First-principles data

With DD-r2SCAN, we obtain for O on C's site next to S on C's site in C (Fd-3m) (in its lowest form at each charge) a defect relaxation volume in charge state +1 at E$_{F}$ = E$_{VBM}$ of 11.4 Å3, a defect relaxation volume in charge state +1 at E$_{F}$ = E$_{CBM}$ of 12.3 Å3, a lower bound over defect orientations of the formation energy change per unit tensile biaxial strain in the (001) plane, charge +1, Fermi level at VBM of -699 meV/%, a biaxial strain coefficient of the defect formation energy ((001) plane, tensile positive), highest value over all orientations, charge state +1, Fermi energy at the valence-band edge of -399 meV/%, a lowest slope of formation energy vs. tensile strain among defect orientations, uniaxial stress along [110], charge +1, Fermi level at the valence band maximum of -374 meV/% and a strain coefficient of the formation energy (tension positive) for uniaxial loading along [110] with free lateral relaxation, most positive over orientations, charge +1, Fermi level at E$_{V}$ of -125 meV/%.